Relaxed structures from a DFT study of interstitial N at the C core of the basal 90° Shockley partial in SiC (P63mc)

They can include metastable forms and reference structures, such as a clean host or a free molecule. Learned potentials proposed many of the starting structures, and made any amorphous part.

The defect in the dipole's cell (C448NSi448, charge -1), relaxed in r2SCAN:
897
Lattice="19.5304 -20.1947 -1.4829 17.7455 20.1947 1.5496 0 0 12.3107" pbc="T T T"
C 19.093 -17.97 -0.014
Si 20.892 -17.346 -0.007
C 20.977 -15.451 0.01
C 15.684 -15.426 -0.005
Si 17.458 -14.803 0.005
Si 22.772 -14.828 0.018
C 17.497 -12.91 0.021
C 22.811 -12.922 0.035
Si 15.735 -12.278 0.018
Si 21.039 -12.288 0.031
C 10.429 -10.414 0.022
C 15.737 -10.4 0.03
C 21.052 -10.392 0.043
Si 13.964 -9.783 0.028
Si 19.272 -9.762 0.04
C 8.65 -7.947 0.013
C 13.947 -7.908 0.038
Si 10.426 -7.358 0.029
Si 15.701 -7.265 0.047
C 10.431 -5.52 0.039
C 31.81 -5.32 0.033
Si 6.949 -4.816 0.002
Si 28.179 -4.578 0.037
C 7.043 -2.947 -0.012
C 33.728 -2.814 0.007
C 28.168 -2.603 0.003
Si 5.369 -2.247 -0.048
Si 31.962 -2.152 -0.013
Si 26.388 -12.318 0.051
C 26.398 -10.398 0.055
Si 24.619 -9.75 0.052
C 19.253 -7.866 0.052
C 24.616 -7.832 0.064
C 29.972 -7.828 0.053
Si 21.024 -7.233 0.06
Si 26.399 -7.18 0.066
C 15.658 -5.384 0.061
C 20.974 -5.341 0.077
C 26.384 -5.258 0.079
Si 12.168 -4.842 0.055
Si 17.404 -4.733 0.07
Si 22.741 -4.694 0.088
C 12.16 -2.981 0.073
C 17.304 -2.842 0.086
C 22.627 -2.8 0.115
Si 10.406 -2.435 0.086
Si 15.514 -2.228 0.081
Si 20.801 -2.189 0.103
Si 26.226 -2.076 0.129
C 15.321 -0.34 0.088
C 20.585 -0.305 0.121
Si 13.517 0.271 0.096
Si 18.779 0.32 0.101
C 10.194 -0.608 0.208
Si 24.048 0.37 0.186
C 25.841 -0.221 0.296
C 8.752 -0.6 0.733
C 29.615 -0.196 1.308
C 2.926 -0.317 1.449
Si 4.768 0.293 1.425
Si 31.404 0.385 1.433
Si 18.237 -17.335 1.525
C 18.323 -15.443 1.542
Si 14.829 -14.778 1.536
Si 7.769 -7.334 1.548
C 7.787 -5.484 1.542
C 4.437 -2.868 1.487
C 30.995 -2.761 1.537
Si 8.015 -2.281 1.528
Si 2.716 -2.212 1.483
Si 34.664 -2.188 1.54
Si 29.206 -2.052 1.504
C 34.869 -0.293 1.503
Si 36.672 0.332 1.522
C 4.928 2.183 1.472
C 31.58 2.273 1.506
Si 6.772 2.741 1.488
Si 33.353 2.881 1.524
Si 28.163 3.022 1.527
C 6.819 4.663 1.516
C 28.176 4.869 1.542
Si 29.945 5.452 1.543
C 8.633 7.215 1.549
C 12.205 9.774 1.548
Si 10.428 10.434 1.543
C 15.799 12.307 1.535
C 21.102 12.287 1.546
Si 17.585 12.931 1.537
Si 22.877 12.899 1.55
Si 12.24 12.971 1.531
C 17.642 14.823 1.521
C 22.917 14.773 1.536
Si 14.096 15.482 1.513
Si 19.436 15.454 1.523
C 19.55 17.349 1.502
Si 17.807 17.994 1.495
C 23.65 -15.471 1.555
Si 20.106 -14.814 1.55
C 14.855 -12.896 1.553
C 20.148 -12.914 1.566
C 25.485 -12.946 1.583
Si 13.089 -12.271 1.552
Si 18.381 -12.285 1.563
Si 23.71 -12.296 1.577
C 13.088 -10.407 1.565
C 18.389 -10.397 1.575
C 23.724 -10.39 1.588
Si 11.312 -9.803 1.565
Si 16.614 -9.768 1.573
Si 21.942 -9.756 1.585
Si 27.291 -9.75 1.596
C 11.305 -7.944 1.574
C 16.592 -7.88 1.586
C 21.93 -7.852 1.598
C 27.296 -7.821 1.602
Si 13.061 -7.307 1.581
Si 18.355 -7.246 1.593
Si 23.708 -7.211 1.605
Si 29.079 -7.174 1.59
C 13.039 -5.444 1.597
C 18.303 -5.359 1.609
C 23.668 -5.312 1.622
C 29.091 -5.238 1.578
Si 9.557 -4.918 1.575
Si 14.769 -4.763 1.604
Si 20.06 -4.716 1.619
Si 30.922 -4.662 1.568
Si 25.447 -4.647 1.628
C 9.632 -3.116 1.596
C 14.698 -2.875 1.621
C 19.946 -2.823 1.639
Si 12.921 -2.286 1.618
Si 18.139 -2.206 1.632
C 12.744 -0.391 1.643
C 17.937 -0.32 1.643
Si 10.957 0.189 1.648
Si 16.125 0.302 1.642
C 10.534 2.08 1.588
C 15.942 2.197 1.618
C 21.25 2.229 1.632
C 26.428 2.39 1.636
Si 12.315 2.774 1.6
Si 17.702 2.834 1.618
Si 22.986 2.878 1.637
C 12.243 4.675 1.58
C 17.616 4.725 1.598
C 22.921 4.762 1.606
Si 8.625 5.276 1.55
Si 14.023 5.33 1.585
Si 19.379 5.365 1.599
Si 24.663 5.435 1.595
C 13.993 7.238 1.569
C 19.34 7.258 1.581
C 24.643 7.304 1.578
C 29.952 7.32 1.56
Si 12.202 7.859 1.561
Si 17.558 7.879 1.575
Si 22.869 7.899 1.58
Si 28.179 7.925 1.563
C 17.55 9.77 1.558
C 22.857 9.77 1.567
Si 15.776 10.405 1.551
Si 21.09 10.402 1.561
Si 26.397 10.387 1.569
C 25.354 -2.747 1.664
Si 23.491 -2.157 1.66
C 23.222 -0.279 1.711
Si 21.422 0.338 1.666
Si 26.622 0.545 1.878
C 8.649 -0.603 2.252
Si 28.828 0.548 2.81
C 7.012 -2.971 3.04
Si 5.336 -2.256 3.023
C 10.031 -0.583 3.039
C 5.537 -0.349 2.979
C 32.23 -0.265 2.986
Si 2.056 0.319 2.991
Si 34.028 0.347 3.036
C 2.226 2.212 3.012
C 29.004 2.395 3.045
Si 4.043 2.823 3.015
C 16.888 17.361 3.035
C 19.092 -17.972 3.064
Si 20.89 -17.348 3.071
C 20.977 -15.452 3.087
C 15.685 -15.426 3.073
Si 17.459 -14.804 3.082
Si 22.77 -14.827 3.096
C 17.497 -12.91 3.098
C 22.811 -12.92 3.112
Si 15.735 -12.278 3.095
Si 21.039 -12.288 3.108
Si 26.386 -12.318 3.128
C 10.428 -10.413 3.101
C 15.737 -10.4 3.109
C 21.052 -10.392 3.12
C 26.398 -10.398 3.132
Si 13.963 -9.781 3.108
Si 19.272 -9.762 3.118
Si 24.619 -9.749 3.13
C 8.649 -7.943 3.091
C 13.946 -7.907 3.121
C 19.253 -7.866 3.131
C 24.616 -7.832 3.141
C 29.972 -7.828 3.13
Si 10.421 -7.343 3.114
Si 15.7 -7.263 3.128
Si 21.024 -7.232 3.138
Si 26.4 -7.18 3.143
C 10.418 -5.497 3.129
C 15.655 -5.382 3.145
C 31.81 -5.32 3.11
Si 6.937 -4.822 3.069
Si 12.156 -4.829 3.132
Si 28.179 -4.578 3.115
C 33.73 -2.814 3.084
C 28.169 -2.603 3.081
Si 10.371 -2.412 3.121
Si 31.963 -2.152 3.063
C 7.636 2.114 3.071
C 34.197 2.238 3.061
Si 9.529 2.661 3.104
Si 30.763 2.943 3.051
C 9.519 4.611 3.097
C 14.934 4.704 3.129
C 20.276 4.738 3.142
C 25.544 4.834 3.135
C 30.808 4.816 3.077
Si 5.926 5.329 3.051
Si 11.312 5.283 3.111
Si 16.707 5.349 3.132
Si 22.03 5.384 3.141
Si 27.299 5.469 3.092
C 11.307 7.212 3.1
C 16.67 7.249 3.115
C 21.996 7.27 3.122
C 27.294 7.329 3.1
Si 9.527 7.858 3.089
Si 14.882 7.868 3.108
Si 20.22 7.886 3.117
Si 25.519 7.918 3.114
C 9.535 9.784 3.082
C 14.881 9.769 3.093
C 20.208 9.769 3.102
C 25.512 9.777 3.109
Si 13.103 10.412 3.086
Si 18.438 10.404 3.095
Si 23.739 10.394 3.104
C 13.125 12.325 3.072
C 18.458 12.299 3.079
C 23.742 12.265 3.091
Si 14.919 12.942 3.071
Si 20.237 12.922 3.081
C 14.973 14.838 3.055
C 20.29 14.81 3.065
Si 22.076 15.431 3.066
Si 16.776 15.464 3.056
C 20.974 -5.341 3.155
C 26.385 -5.258 3.156
Si 17.4 -4.731 3.151
Si 22.741 -4.694 3.166
C 12.129 -2.961 3.152
C 17.294 -2.84 3.17
C 22.627 -2.8 3.194
Si 15.498 -2.226 3.171
Si 20.8 -2.188 3.182
Si 26.227 -2.076 3.206
C 15.28 -0.34 3.193
C 20.584 -0.305 3.2
Si 7.354 0.224 3.156
Si 13.448 0.263 3.209
Si 18.777 0.32 3.183
C 13.243 2.16 3.156
C 18.608 2.213 3.161
C 23.867 2.261 3.183
Si 15.016 2.81 3.152
Si 20.357 2.851 3.165
Si 25.568 2.973 3.172
Si 24.049 0.37 3.264
C 25.842 -0.221 3.373
C 29.617 -0.196 4.385
C 2.872 -0.319 4.54
Si 4.674 0.291 4.533
Si 31.406 0.385 4.511
C 17.99 19.89 4.543
Si 18.237 -17.336 4.604
C 23.644 -15.465 4.637
C 18.323 -15.443 4.62
Si 14.829 -14.778 4.613
Si 20.105 -14.814 4.628
C 14.854 -12.896 4.631
C 20.148 -12.914 4.644
Si 13.089 -12.271 4.63
Si 18.381 -12.285 4.64
C 13.087 -10.407 4.643
Si 11.312 -9.801 4.641
C 11.303 -7.941 4.65
Si 7.771 -7.329 4.625
C 7.782 -5.474 4.617
Si 30.923 -4.662 4.646
C 4.421 -2.872 4.571
C 30.996 -2.761 4.615
Si 7.825 -2.323 4.583
Si 2.697 -2.216 4.565
Si 34.664 -2.188 4.618
Si 29.207 -2.053 4.581
N 7.767 -0.559 4.628
C 34.868 -0.294 4.581
Si 36.671 0.33 4.601
C 4.9 2.187 4.561
C 31.581 2.273 4.583
Si 6.736 2.795 4.58
Si 33.355 2.88 4.601
Si 28.163 3.022 4.605
C 6.801 4.694 4.601
C 28.176 4.87 4.62
Si 8.618 5.275 4.629
Si 29.945 5.452 4.62
C 8.632 7.213 4.627
C 13.987 7.23 4.647
C 29.952 7.32 4.638
Si 12.199 7.854 4.638
Si 28.178 7.925 4.641
C 12.204 9.772 4.626
C 17.55 9.769 4.636
C 22.857 9.771 4.645
Si 10.428 10.433 4.62
Si 15.775 10.404 4.629
Si 21.089 10.401 4.639
Si 26.397 10.39 4.647
C 15.798 12.307 4.613
C 21.1 12.286 4.623
Si 17.584 12.931 4.614
Si 22.874 12.898 4.626
Si 12.24 12.971 4.608
C 17.641 14.823 4.598
C 22.908 14.768 4.611
Si 14.097 15.482 4.59
Si 19.434 15.453 4.598
C 19.546 17.349 4.576
Si 17.804 17.994 4.57
C 25.481 -12.937 4.665
Si 23.708 -12.293 4.656
C 18.389 -10.397 4.653
C 23.723 -10.387 4.666
Si 16.614 -9.767 4.651
Si 21.941 -9.755 4.663
Si 27.29 -9.75 4.673
C 16.593 -7.879 4.664
C 21.93 -7.851 4.675
C 27.296 -7.82 4.679
Si 13.057 -7.298 4.66
Si 18.355 -7.245 4.671
Si 23.708 -7.211 4.682
Si 29.079 -7.174 4.668
C 13.026 -5.429 4.678
C 18.303 -5.358 4.688
C 23.669 -5.312 4.699
C 29.092 -5.238 4.656
Si 9.534 -4.859 4.652
Si 14.756 -4.755 4.683
Si 20.059 -4.715 4.697
Si 25.448 -4.647 4.705
C 9.54 -2.992 4.673
C 14.658 -2.863 4.704
C 19.944 -2.823 4.718
C 25.355 -2.747 4.742
Si 12.862 -2.269 4.701
Si 18.135 -2.203 4.711
Si 23.492 -2.157 4.737
C 12.505 -0.396 4.73
C 17.93 -0.318 4.722
Si 10.533 0.148 4.729
Si 16.112 0.303 4.722
Si 21.424 0.339 4.743
C 10.46 2.065 4.671
C 15.939 2.197 4.695
C 21.251 2.23 4.709
C 26.428 2.391 4.713
Si 12.276 2.74 4.68
Si 17.7 2.834 4.695
Si 22.987 2.879 4.715
C 12.223 4.653 4.658
C 17.614 4.724 4.675
C 22.921 4.762 4.684
Si 14.01 5.318 4.662
Si 19.378 5.365 4.676
Si 24.663 5.435 4.672
C 19.339 7.258 4.658
C 24.643 7.304 4.656
Si 17.557 7.877 4.652
Si 22.869 7.9 4.658
C 23.224 -0.279 4.788
Si 26.623 0.545 4.955
Si 28.829 0.548 5.887
Si 7.246 0.205 6.044
C 19.09 -17.971 6.146
Si 6.929 -4.838 6.146
C 6.987 -2.975 6.123
Si 5.295 -2.255 6.118
Si 31.964 -2.152 6.141
C 5.445 -0.349 6.102
C 32.23 -0.265 6.064
Si 2.034 0.319 6.088
Si 34.028 0.347 6.115
C 7.616 2.096 6.102
C 2.217 2.213 6.097
C 34.198 2.237 6.14
C 29.005 2.395 6.123
Si 4.03 2.83 6.103
Si 30.763 2.943 6.129
Si 5.917 5.345 6.135
C 13.125 12.325 6.149
Si 14.918 12.941 6.148
C 14.972 14.838 6.133
C 20.285 14.808 6.143
Si 22.069 15.427 6.143
Si 16.776 15.463 6.133
C 16.888 17.361 6.113
Si 20.887 -17.346 6.156
C 20.975 -15.45 6.168
C 15.684 -15.426 6.15
Si 17.459 -14.803 6.16
Si 22.768 -14.824 6.177
C 17.497 -12.91 6.176
C 22.81 -12.918 6.191
Si 15.734 -12.277 6.173
Si 21.038 -12.287 6.186
Si 26.385 -12.313 6.207
C 10.427 -10.413 6.177
C 15.736 -10.4 6.186
C 21.051 -10.391 6.198
C 26.398 -10.395 6.21
Si 13.963 -9.78 6.184
Si 19.272 -9.762 6.195
Si 24.618 -9.748 6.208
C 8.648 -7.942 6.167
C 13.945 -7.904 6.196
C 19.254 -7.866 6.208
C 24.616 -7.831 6.219
C 29.972 -7.828 6.207
Si 10.416 -7.336 6.18
Si 15.699 -7.261 6.203
Si 21.025 -7.232 6.216
Si 26.4 -7.179 6.221
C 10.405 -5.481 6.19
C 15.651 -5.379 6.219
C 20.974 -5.341 6.232
C 26.385 -5.258 6.234
C 31.81 -5.32 6.188
Si 12.137 -4.81 6.213
Si 17.397 -4.729 6.227
Si 22.742 -4.694 6.243
Si 28.18 -4.578 6.192
C 12.074 -2.927 6.241
C 17.284 -2.837 6.244
C 33.73 -2.814 6.162
C 28.169 -2.603 6.158
Si 15.482 -2.221 6.241
C 13.228 2.157 6.225
C 18.609 2.214 6.237
Si 9.508 2.658 6.194
Si 15.007 2.806 6.224
Si 20.358 2.852 6.242
Si 25.568 2.973 6.249
C 9.51 4.608 6.181
C 14.929 4.701 6.205
C 20.277 4.738 6.219
C 25.544 4.834 6.212
C 30.809 4.816 6.155
Si 11.307 5.279 6.191
Si 16.704 5.347 6.208
Si 22.03 5.384 6.218
Si 27.299 5.469 6.169
C 11.305 7.209 6.178
C 16.668 7.248 6.192
C 21.996 7.27 6.199
C 27.294 7.329 6.178
Si 9.527 7.858 6.166
Si 14.881 7.866 6.184
Si 20.219 7.885 6.195
Si 25.519 7.919 6.191
C 9.535 9.784 6.159
C 14.88 9.767 6.169
C 20.207 9.768 6.179
C 25.511 9.778 6.186
Si 13.103 10.411 6.162
Si 18.438 10.403 6.172
Si 23.74 10.396 6.181
C 18.456 12.299 6.156
C 23.742 12.269 6.169
Si 20.234 12.921 6.158
C 22.628 -2.8 6.271
Si 10.3 -2.381 6.263
Si 20.801 -2.188 6.258
Si 26.228 -2.076 6.284
C 15.235 -0.338 6.25
C 20.586 -0.304 6.276
Si 13.373 0.26 6.263
Si 18.779 0.322 6.256
Si 24.05 0.37 6.341
C 23.867 2.261 6.26
C 9.836 -0.554 6.499
C 25.844 -0.221 6.451
C 8.252 -0.551 7.324
C 29.616 -0.196 7.462
Si 7.878 -2.384 7.639
C 2.862 -0.317 7.638
Si 4.662 0.302 7.632
Si 31.406 0.384 7.588
C 4.9 2.195 7.644
Si 6.744 2.783 7.642
C 17.977 19.889 7.63
Si 18.235 -17.334 7.684
C 23.646 -15.463 7.716
C 18.322 -15.442 7.698
Si 14.829 -14.777 7.691
Si 20.104 -14.812 7.707
C 14.854 -12.895 7.708
C 20.148 -12.913 7.722
C 25.483 -12.939 7.741
Si 13.088 -12.271 7.707
Si 18.381 -12.284 7.718
Si 23.709 -12.293 7.734
C 13.086 -10.406 7.719
C 18.388 -10.396 7.73
C 23.724 -10.388 7.743
Si 11.311 -9.799 7.715
Si 16.614 -9.767 7.727
Si 21.942 -9.755 7.74
C 11.301 -7.937 7.72
C 16.593 -7.879 7.739
Si 7.768 -7.338 7.704
Si 13.055 -7.296 7.732
Si 18.355 -7.245 7.747
Si 29.079 -7.173 7.746
C 7.779 -5.486 7.694
C 13.023 -5.425 7.747
C 29.092 -5.238 7.734
Si 9.543 -4.903 7.743
Si 30.923 -4.662 7.724
C 4.416 -2.879 7.66
C 30.995 -2.761 7.692
Si 2.693 -2.215 7.653
Si 34.663 -2.188 7.698
Si 29.207 -2.052 7.659
C 34.866 -0.294 7.663
Si 36.667 0.331 7.687
C 31.581 2.273 7.661
Si 33.354 2.88 7.679
Si 28.163 3.022 7.682
C 6.803 4.689 7.67
C 12.232 4.665 7.736
C 28.176 4.869 7.698
Si 8.618 5.281 7.709
Si 14.015 5.324 7.739
Si 24.663 5.435 7.75
Si 29.945 5.452 7.698
C 8.631 7.217 7.705
C 13.989 7.234 7.725
C 19.339 7.258 7.735
C 24.643 7.304 7.733
C 29.952 7.32 7.715
Si 12.2 7.857 7.715
Si 17.557 7.878 7.728
Si 22.869 7.9 7.735
Si 28.178 7.926 7.718
C 12.204 9.773 7.702
C 17.549 9.769 7.713
C 22.857 9.771 7.722
Si 10.428 10.434 7.697
Si 15.775 10.404 7.705
Si 21.089 10.4 7.716
Si 26.397 10.39 7.723
C 15.798 12.307 7.69
C 21.099 12.285 7.701
Si 17.583 12.93 7.692
Si 22.872 12.894 7.704
Si 12.241 12.971 7.686
C 17.639 14.823 7.677
C 22.903 14.767 7.691
Si 14.097 15.482 7.668
Si 19.432 15.451 7.679
C 19.541 17.348 7.661
Si 17.799 17.993 7.652
Si 27.291 -9.749 7.752
C 21.93 -7.852 7.753
C 27.296 -7.82 7.757
Si 23.708 -7.211 7.76
C 18.303 -5.358 7.762
C 23.669 -5.312 7.777
Si 14.756 -4.754 7.758
Si 20.06 -4.715 7.773
Si 25.448 -4.647 7.783
C 9.558 -3.074 7.787
C 14.658 -2.863 7.777
C 19.944 -2.822 7.791
C 25.355 -2.747 7.819
Si 12.867 -2.264 7.786
Si 18.135 -2.203 7.781
Si 23.492 -2.157 7.814
C 12.563 -0.384 7.843
C 17.928 -0.318 7.786
Si 16.107 0.304 7.779
Si 21.426 0.339 7.819
C 10.494 2.084 7.762
C 15.938 2.198 7.764
C 21.252 2.23 7.786
C 26.428 2.39 7.791
Si 12.293 2.757 7.759
Si 17.7 2.835 7.768
Si 22.988 2.879 7.792
C 17.614 4.724 7.751
C 22.922 4.763 7.761
Si 19.378 5.365 7.753
C 23.225 -0.279 7.865
Si 10.672 0.181 7.947
Si 26.623 0.545 8.034
Si 7.479 0.219 8.938
Si 28.828 0.548 8.965
C 5.599 -0.352 9.099
C 32.228 -0.265 9.143
C 19.09 -17.969 9.223
Si 20.889 -17.343 9.233
C 15.684 -15.426 9.228
C 20.976 -15.448 9.246
Si 17.458 -14.802 9.238
C 8.648 -7.945 9.247
Si 6.939 -4.838 9.227
C 7.017 -2.968 9.199
C 33.729 -2.814 9.241
C 28.169 -2.603 9.236
Si 5.335 -2.251 9.181
Si 31.963 -2.152 9.22
Si 2.043 0.322 9.177
Si 34.025 0.347 9.195
C 7.67 2.12 9.153
C 2.221 2.216 9.179
C 34.196 2.238 9.218
C 29.004 2.395 9.2
Si 4.037 2.834 9.183
Si 30.763 2.943 9.206
C 30.808 4.816 9.232
Si 5.921 5.341 9.21
Si 27.299 5.469 9.247
Si 9.528 7.861 9.244
C 9.536 9.786 9.237
C 14.881 9.77 9.246
Si 13.103 10.412 9.24
Si 18.437 10.403 9.25
C 13.125 12.325 9.227
C 18.456 12.298 9.234
C 23.74 12.265 9.247
Si 14.918 12.942 9.226
Si 20.233 12.92 9.236
C 14.972 14.838 9.211
C 20.284 14.806 9.223
Si 22.066 15.423 9.227
Si 16.776 15.463 9.213
C 16.886 17.361 9.196
Si 22.77 -14.824 9.255
C 17.497 -12.909 9.253
C 22.811 -12.918 9.269
Si 15.734 -12.278 9.25
Si 21.039 -12.286 9.264
Si 26.387 -12.316 9.285
C 10.428 -10.413 9.253
C 15.736 -10.4 9.263
C 21.051 -10.391 9.276
C 26.398 -10.397 9.288
Si 13.963 -9.781 9.259
Si 19.272 -9.762 9.273
Si 24.619 -9.749 9.286
C 13.946 -7.906 9.268
C 19.254 -7.866 9.285
C 24.616 -7.831 9.297
C 29.972 -7.827 9.286
Si 10.422 -7.351 9.263
Si 15.7 -7.263 9.278
Si 21.025 -7.232 9.293
Si 26.4 -7.179 9.299
C 10.417 -5.506 9.276
C 15.655 -5.381 9.291
C 20.974 -5.341 9.309
C 26.385 -5.257 9.312
C 31.81 -5.32 9.266
Si 12.146 -4.822 9.292
Si 17.401 -4.731 9.302
Si 22.742 -4.694 9.32
Si 28.179 -4.578 9.27
C 12.099 -2.942 9.321
C 17.295 -2.839 9.316
C 22.628 -2.8 9.347
Si 10.333 -2.404 9.348
Si 15.5 -2.223 9.312
Si 20.802 -2.188 9.334
C 15.284 -0.337 9.322
C 20.586 -0.304 9.349
Si 13.459 0.269 9.34
Si 18.78 0.321 9.327
C 13.252 2.166 9.301
C 18.609 2.214 9.311
C 23.867 2.261 9.338
Si 9.544 2.689 9.272
Si 15.022 2.814 9.301
Si 20.358 2.852 9.318
Si 25.568 2.973 9.327
C 9.524 4.627 9.26
C 14.937 4.708 9.283
C 20.277 4.738 9.296
C 25.544 4.834 9.29
Si 11.318 5.291 9.269
Si 16.709 5.351 9.285
Si 22.03 5.384 9.295
C 11.309 7.217 9.256
C 16.671 7.251 9.27
C 21.996 7.27 9.276
C 27.293 7.328 9.255
Si 14.883 7.869 9.261
Si 20.22 7.885 9.272
Si 25.519 7.919 9.268
C 20.207 9.769 9.257
C 25.511 9.778 9.264
Si 23.738 10.393 9.259
Si 26.227 -2.076 9.362
Si 24.049 0.37 9.419
C 25.843 -0.221 9.529
C 9.931 -0.566 9.592
C 8.356 -0.541 10.305
C 29.615 -0.196 10.54
C 4.444 -2.867 10.732
Si 7.919 -2.363 10.731
Si 2.718 -2.212 10.725
Si 29.206 -2.052 10.737
C 2.935 -0.316 10.698
C 34.865 -0.293 10.741
Si 4.781 0.294 10.676
Si 31.404 0.385 10.667
C 4.931 2.189 10.708
C 31.58 2.274 10.739
Si 6.771 2.78 10.707
C 6.815 4.687 10.741
Si 14.096 15.482 10.746
C 19.543 17.348 10.745
Si 17.801 17.994 10.735
C 17.982 19.891 10.717
Si 18.235 -17.333 10.76
C 23.652 -15.47 10.789
C 18.322 -15.441 10.776
Si 14.829 -14.778 10.769
Si 20.104 -14.812 10.785
C 14.855 -12.896 10.786
C 20.148 -12.913 10.799
C 25.486 -12.948 10.819
Si 13.09 -12.272 10.784
Si 18.381 -12.284 10.796
Si 23.711 -12.297 10.812
C 13.089 -10.409 10.796
C 18.388 -10.396 10.808
C 23.725 -10.39 10.821
Si 11.314 -9.806 10.794
Si 16.613 -9.768 10.805
Si 21.942 -9.756 10.818
Si 27.291 -9.749 10.829
C 11.307 -7.949 10.799
C 16.592 -7.88 10.816
C 21.93 -7.852 10.831
C 27.296 -7.82 10.835
Si 7.769 -7.335 10.784
Si 13.06 -7.306 10.808
Si 18.355 -7.246 10.825
Si 23.708 -7.211 10.838
Si 29.079 -7.173 10.824
C 7.783 -5.481 10.776
C 13.037 -5.441 10.82
C 18.304 -5.359 10.839
C 29.091 -5.238 10.812
Si 9.552 -4.912 10.821
Si 14.767 -4.761 10.833
Si 20.061 -4.716 10.85
Si 30.922 -4.662 10.802
C 14.69 -2.871 10.848
C 30.994 -2.761 10.77
Si 34.662 -2.187 10.776
Si 36.666 0.333 10.765
C 10.528 2.083 10.83
C 15.947 2.2 10.843
Si 12.314 2.768 10.835
Si 17.705 2.836 10.847
Si 33.353 2.881 10.757
Si 28.163 3.022 10.76
C 12.242 4.673 10.813
C 17.617 4.726 10.829
C 22.921 4.762 10.839
C 28.176 4.869 10.775
Si 8.626 5.286 10.787
Si 14.023 5.33 10.817
Si 19.38 5.366 10.831
Si 24.663 5.435 10.827
Si 29.945 5.452 10.775
C 8.634 7.22 10.783
C 13.993 7.239 10.802
C 19.34 7.259 10.813
C 24.643 7.304 10.811
C 29.952 7.32 10.793
Si 12.203 7.861 10.793
Si 17.559 7.879 10.807
Si 22.869 7.899 10.813
Si 28.178 7.925 10.795
C 12.205 9.776 10.781
C 17.55 9.77 10.791
C 22.857 9.77 10.8
Si 10.428 10.435 10.776
Si 15.775 10.405 10.784
Si 21.089 10.401 10.794
Si 26.397 10.388 10.802
C 15.798 12.307 10.768
C 21.1 12.286 10.779
Si 17.584 12.931 10.77
Si 22.874 12.895 10.783
Si 12.241 12.971 10.764
C 17.641 14.823 10.756
C 22.91 14.769 10.77
Si 19.433 15.452 10.759
C 23.668 -5.312 10.854
Si 25.447 -4.647 10.861
C 9.584 -3.087 10.863
C 19.948 -2.824 10.869
C 25.354 -2.747 10.897
Si 12.91 -2.277 10.857
Si 18.142 -2.205 10.858
Si 23.491 -2.157 10.892
C 12.672 -0.388 10.893
C 17.946 -0.319 10.864
C 23.222 -0.279 10.943
Si 16.139 0.305 10.856
Si 21.422 0.338 10.897
C 21.25 2.229 10.864
C 26.428 2.39 10.869
Si 22.986 2.878 10.87
Si 10.834 0.172 10.983
Si 26.622 0.545 11.112
Si 7.607 0.243 11.968
Si 28.828 0.548 12.043
C 5.684 -0.35 12.189
C 32.227 -0.265 12.22
Si 2.068 0.321 12.233
C 7.689 2.134 12.233
C 2.231 2.215 12.248
Si 4.05 2.826 12.25
Si 34.024 0.348 12.271
C 34.196 2.238 12.296
C 29.004 2.395 12.278
Si 9.565 2.684 12.34
Si 30.762 2.943 12.284
C 9.533 4.627 12.333
C 30.808 4.816 12.31
Si 5.93 5.325 12.288
Si 11.322 5.294 12.345
Si 27.299 5.469 12.325
C 11.311 7.22 12.333
C 16.673 7.252 12.347
C 27.294 7.329 12.333
Si 9.529 7.861 12.323
Si 14.885 7.871 12.34
Si 25.519 7.918 12.346
C 9.536 9.787 12.315
C 14.881 9.771 12.325
C 20.208 9.769 12.335
C 25.511 9.777 12.342
Si 13.104 10.413 12.318
Si 18.438 10.404 12.328
Si 23.739 10.393 12.338
C 13.125 12.326 12.305
C 18.458 12.3 12.312
C 23.741 12.265 12.325
Si 14.918 12.942 12.304
Si 20.237 12.922 12.315
C 14.972 14.838 12.289
C 20.291 14.81 12.3
Si 22.078 15.431 12.305
Si 16.775 15.463 12.291
C 16.885 17.361 12.273
C 13.264 2.168 12.38
C 18.608 2.213 12.393
C 23.866 2.26 12.416
Si 15.029 2.817 12.38
Si 20.357 2.851 12.398
Si 25.568 2.972 12.405
C 14.941 4.711 12.361
C 20.276 4.738 12.375
C 25.544 4.834 12.368
Si 16.712 5.353 12.364
Si 22.03 5.384 12.374
C 21.996 7.27 12.355
Si 20.22 7.886 12.351
C 17.997 19.891 13.781
